Crystal; Symmetry; Method; Result
monoclinic lanthanum tantalate; -; DFT-r2SCAN; "calculated density 7.78 g/cm3; energy relative to the most stable decomposition products -54 meV per atom; atomisation energy per atom 7.40 eV per atom"
fluorite-type Ga₂Pt; -; DFT-PBEsol; "calculated density 10.71 g/cm3; DOS(EF) 0.38 per eV per atom"
orthorhombic CoTa; Pmma; DFT-PBE; "calculated density 13.96 g/cm3; energy relative to the most stable decomposition products 115 meV per atom; atomisation energy per atom 6.72 eV per atom; DOS(EF) 0.83 per eV per atom"
rhombohedral TaLiN₂; R-3m; optB86b-vdW; "calculated density 8.64 g/cm3; energy relative to the most stable decomposition products 39 meV per atom"
orthorhombic Te₂O₃F₂; Pmn2₁; r2SCAN+D4; "calculated density 4.64 g/cm3; energy relative to the most stable decomposition products 94 meV per atom"
trigonal Ir₂Ba₃H₁₂; P-3m1; DFT-r2SCAN; "calculated density 5.81 g/cm3; energy relative to the most stable decomposition products -71 meV per atom; atomisation energy per atom 3.52 eV per atom"
rhombohedral NbTlTe₂; R3m; vdW-DF3-opt2; "calculated density 8.38 g/cm3; energy relative to the most stable decomposition products 8 meV per atom; DOS(EF) 0.34 per eV per atom"
PaZn3; P63/mmc; DFT-r2SCAN; "calculated density 9.67 g/cm3; energy relative to the most stable decomposition products 79 meV per atom; atomisation energy per atom 2.76 eV per atom; DOS(EF) 1.04 per eV per atom"
hexagonal GaRbO₂; P-62c; DFT-r2SCAN; "calculated density 3.75 g/cm3; atomisation energy per atom 4.31 eV per atom"
tetragonal Zr₂CN; P4/mmm; r2SCAN+rVV10; "calculated density 6.92 g/cm3; energy relative to the most stable decomposition products -3 meV per atom; atomisation energy per atom 7.68 eV per atom; DOS(EF) 0.23 per eV per atom"
orthorhombic MoTiHfB₂; Amm2; DFT-r2SCAN; "calculated density 9.17 g/cm3; energy relative to the most stable decomposition products 102 meV per atom; atomisation energy per atom 6.44 eV per atom; DOS(EF) 0.68 per eV per atom"
tetragonal Bi₅Ca₂Sb; P4/mmm; DFT-r2SCAN; "calculated density 8.55 g/cm3; energy relative to the most stable decomposition products 120 meV per atom; atomisation energy per atom 2.66 eV per atom; DOS(EF) 0.44 per eV per atom"